Q: What does RPBE on rescaled rev-vdW-DF2 geometries give for H absorbed interstitially just under the (10-11) surface of Ru (1.5 H/nm², most stable site at a depth of 2.15–4.3 Å)?
A: The energy change per hydrogen atom absorbed from H2 gas (negative if energy is released) is 0.42 eV.